First-principles data

ordered Zr0.5Ti0.5O2 in No. 13, ε_biax = +2.4% in the (001) plane, all other strains zero / PET-OMat-S (machine-learned potential) / E_strain 19.38 meV per atom / half-trace of the in-plane stress tensor (compression negative) 9.248 GPa